DFT (PBEsol) run on Al2NP (R3m), (11-20) face, 5.2 Å film finished: E_surf = 0.88 J/m^2
PBE+D3(BJ) run on SrBiO2Cl (Cmcm), (100) face, 5.7 Å film (remark: doubtful: it includes the strain energy of another functional's geometry) finished: E_surf = 0.98 J/m^2
DFT (r2SCAN) run on LiRh2As (Fm-3m), (110) face, 6.2 Å film finished: E_surf = 1.10 J/m^2
DFT (r2SCAN) run on ordered Sc0.75In0.25N (I4/mmm), (100) face, 11.3 Å film finished: E_surf = 1.21 J/m^2
DFT-LDA run on TaW (Cmmm), (100) face, 8.0 Å film finished: E_surf = 3.82 J/m^2
DFT (PBEsol) run on CdZnSeTe (P3m1), (11-20) face, 6.4 Å film finished: E_surf = 0.32 J/m^2
DFT (PBEsol) run on NiAgCu2 (P2_1/m), (010) face, 7.9 Å film finished: E_surf = 1.58 J/m^2
DFT (PBE) run on HfVN2 (P-6m2), (11-20) face, 5.9 Å film finished: E_surf = 1.97 J/m^2
MACE-MPA-0 (machine-learned potential) run on CrMnTe2 (P-3m1), (10-10) face, 3.5 Å film finished: E_surf = 0.37 J/m^2
DFT (PBEsol) run on B1 thorium monoantimonide, (001) face, 12.6 Å film finished: E_surf = 0.71 J/m^2
DFT (r2SCAN) run on Cu3Au-type Pt3Zn, (111) face, 6.7 Å film (remark: doubtful: it includes the strain energy of another functional's geometry) finished: E_surf = 1.55 J/m^2
SCAN run on rock-salt aluminium nitride, (110) face, 8.6 Å film finished: E_surf = 3.54 J/m^2
optB88-vdW run on CaCuP (P63/mmc), (11-20) surface, 8.0 Å film (remark: doubtful: it includes the strain energy of another functional's geometry) finished: E_surf = 1.34 J/m^2
DFT-LDA run on ilmenite sodium metaantimonate, (11-20) face, 10.7 Å film (remark: doubtful: it includes the strain energy of another functional's geometry) finished: E_surf = 1.34 J/m^2
DFT (PBE) run on Zr3CN2 (I4/mmm), (001) surface, 14.0 Å film finished: E_surf = 1.13 J/m^2
DFT (PBEsol) run on diantimony tritelluride (Immm), (100) face, 8.6 Å film finished: E_surf = 0.29 J/m^2